Crystal & Functional & Remark & Result \\
\hline
MoCl5 adsorbed on Mo(110) & optB88-vdW//rev-vdW-DF2 & the same calculation in rev-vdW-DF2 missed its lab check on binding energies; some starts fell apart, so it may be short-lived & Gibbs free energy change on adsorption (harmonic) at 200 °C and 10 Pa -4.74 eV; Gibbs free energy change on adsorption (harmonic) at 300 °C and 10 Pa -4.45 eV; Gibbs free energy change on adsorption (harmonic) at 400 °C and 10 Pa -4.17 eV \\
[SiO2(OH)2]2- + HF = [SiO2F(OH)]2- + H2O (aqueous) & ωB97M-V/SMD//B3LYP-D4 with 12 explicit outer waters plus a DLPNO-CCSD(T) correction found without them & not checked against measurements, and ωB97M-V/SMD's mean absolute error on binding constants is 1.8 log units & log Keq at 25 °C 4.9 \\